| Crystal | System | Functional | Remark | Result |
|---|---|---|---|---|
| InGaZnO4 (amorphous, quench rate = 270 K/ps) | O atom (bonded to 2 In and 2 Zn at 1.93 to 2.22 Å), non-defective cell, melt-quench realization 4 | r2SCAN with semicore states | such values missed their lab check; a learned potential made the glass | ¹⁷O C_Q 2.00 MHz |
| amorphous phase of In-Ga-Zn-O with 5:1:6 cation stoichiometry | O atom (bonded to 1 In and 3 Zn; 3.05 Å from the defect) at interstitial H (charge +1; as a hydroxyl; nearest metals Zn at 2.5 Å, Zn at 2.6 Å, In at 2.7 Å, In at 3.0 Å and Zn at 3.3 Å) | LAK on r2SCAN geometries | such values missed their lab check; a learned potential made the glass; the sign means little, as η is near 1 | ¹⁷O C_Q 1.18 MHz |
| amorphous ternary oxide containing indium and gallium in a mole ratio of 2 to 1 | O atom (bonded to 2 In and 1 Ga; 3.06 Å from the defect) at interstitial H (charge -1; as H on metal; nearest metals In at 1.9 Å, In at 2.0 Å, In at 2.4 Å, Ga at 2.7 Å and Ga at 3.2 Å) | LAK on r2SCAN geometries | such values missed their lab check; a learned potential made the glass; usually not the lowest form at this charge | ¹⁷O C_Q 4.71 MHz |
| glassy In2O3 | O atom (bonded to 3 In; 3.32 Å from the defect) at an O vacancy holding one H (charge +1; as H on metal; the missing O was bonded to 3 In; nearest metals In at 1.6 Å, In at 2.2 Å, In at 2.4 Å, In at 3.1 Å and In at 3.8 Å) | HSE06 on r2SCAN geometries | such values missed their lab check; a learned potential made the glass; includes a lasting rearrangement of the glass | ¹⁷O C_Q 5.55 MHz |
| amorphous phase of In-Ga-Zn-O with 3:1:2 cation stoichiometry | O atom (bonded to 1 In and 2 Zn at 1.87 to 2.07 Å), non-defective cell, melt-quench realization 5 | DFT-r2SCAN | such values missed their lab check; a learned potential made the glass | ¹⁷O C_Q 4.82 MHz; EFG asymmetry parameter η 0.44 |
| amorphous In-Ga-Zn oxide (In:Ga:Zn = 2:1:2) | O atom (bonded to 1 In, 1 Ga and 2 Zn at 1.82 to 2.17 Å), defect-free, quenched sample 1 | HSE06 on r2SCAN geometries | such values missed their lab check; a learned potential made the glass | ¹⁷O C_Q -1.91 MHz |
| amorphous phase of In-Ga-Zn-O with 1:1:2 cation stoichiometry | O atom (bonded to 2 In and 1 Zn at 1.90 to 2.21 Å), non-defective cell, melt-quench realization 1 | r2SCAN with semicore states | such values missed their lab check; a learned potential made the glass | ¹⁷O C_Q 4.21 MHz |
| amorphous In-Ga-Zn oxide (In:Ga:Zn = 1:3:2) | O atom (bonded to 1 In, 1 Ga and 1 Zn at 1.82 to 2.07 Å), defect-free, quenched sample 7 | r2SCAN with semicore states | such values missed their lab check; a learned potential made the glass; the sign means little, as η is near 1 | ¹⁷O C_Q 3.90 MHz |
| amorphous ternary oxide containing indium and zinc in a mole ratio of 5 to 1 | O atom (bonded to 1 In and 2 Zn; 3.29 Å from the defect) at interstitial H (charge +1; as a hydroxyl; nearest metals Zn at 2.6 Å, In at 2.7 Å, Zn at 2.8 Å, In at 2.9 Å and In at 3.2 Å) | LAK on r2SCAN geometries | such values missed their lab check; a learned potential made the glass | ¹⁷O C_Q 4.90 MHz |
| amorphous phase of In-Ga-Zn-O with 2:1:1 cation stoichiometry | O atom (bonded to 1 In, 1 Ga and 1 Zn at 1.85 to 2.11 Å), non-defective cell, melt-quench realization 2 | r2SCAN with semicore states | such values missed their lab check; a learned potential made the glass | ¹⁷O C_Q 5.21 MHz |
| amorphous phase of In-Ga-Zn-O with 1:1:4 cation stoichiometry | O atom (bonded to 1 In and 3 Zn; 3.58 Å from the defect) at an O vacancy (charge +2; the missing O was bonded to 1 In and 3 Zn; nearest metals In at 1.6 Å, Zn at 2.5 Å, Zn at 2.5 Å, Zn at 2.7 Å and Ga at 3.0 Å) | DFT-r2SCAN | such values missed their lab check; a learned potential made the glass | ¹⁷O C_Q -2.90 MHz; EFG asymmetry parameter η 0.45 |
| amorphous phase of In-Ga-Zn-O with 1:2:1 cation stoichiometry | O atom (bonded to 1 In, 1 Ga and 2 Zn; 3.42 Å from the defect) at interstitial H (charge -1; as H on metal; nearest metals Zn at 1.5 Å, Ga at 2.1 Å, In at 3.3 Å, Zn at 3.4 Å and Ga at 3.5 Å) | DFT-r2SCAN | such values missed their lab check; a learned potential made the glass; usually not the lowest form at this charge; includes a lasting rearrangement of the glass | ¹⁷O C_Q 2.88 MHz; EFG asymmetry parameter η 0.76 |
| amorphous ternary oxide containing indium and gallium in a mole ratio of 1 to 1 | O atom (bonded to 2 In and 1 Ga; to 3 In and 1 Ga without the defect; 2.35 Å from the defect) at an O vacancy (charge +2; the missing O was bonded to 3 In and 1 Ga; nearest metals Ga at 2.0 Å, In at 2.3 Å, In at 2.5 Å, In at 2.7 Å and In at 3.3 Å) | DFT-r2SCAN | such values missed their lab check; a learned potential made the glass | ¹⁷O C_Q 5.17 MHz; EFG asymmetry parameter η 0.30 |
| amorphous phase of In-Ga-Zn-O with 2:2:1 cation stoichiometry | O atom (bonded to 1 In and 2 Ga; 3.97 Å from the defect) at interstitial H (charge -1; as H on metal; nearest metals Zn at 1.7 Å, Ga at 1.7 Å, Ga at 3.1 Å, Ga at 3.4 Å and Zn at 3.5 Å) | LAK on r2SCAN geometries | such values missed their lab check; a learned potential made the glass; usually not the lowest form at this charge | ¹⁷O C_Q 5.10 MHz |
| amorphous In-Zn oxide (In:Zn = 1:1) | O atom (bonded to 3 In and 1 Zn at 1.90 to 2.38 Å), defect-free, quenched sample 1 | r2SCAN with semicore states | such values missed their lab check; a learned potential made the glass | ¹⁷O C_Q 2.36 MHz |
| amorphous phase of In-Ga-Zn-O with 4:2:3 cation stoichiometry | O atom (bonded to 2 In, 1 Ga and 1 Zn at 1.85 to 2.25 Å), non-defective cell, melt-quench realization 5 | DFT-r2SCAN | such values missed their lab check; a learned potential made the glass | ¹⁷O C_Q -2.01 MHz; EFG asymmetry parameter η 0.52 |
| amorphous phase of In-Ga-Zn-O with 5:1:3 cation stoichiometry | O atom (bonded to 2 In and 2 Zn at 1.94 to 2.40 Å), non-defective cell, melt-quench realization 3 | LAK on r2SCAN geometries | such values missed their lab check; a learned potential made the glass | ¹⁷O C_Q -1.43 MHz |
| amorphous ternary oxide containing gallium and zinc in a mole ratio of 2 to 1 | O atom (bonded to 2 Ga and 2 Zn at 1.83 to 2.49 Å), non-defective cell, melt-quench realization 2 | HSE06 on r2SCAN geometries | such values missed their lab check; a learned potential made the glass | ¹⁷O C_Q -4.10 MHz |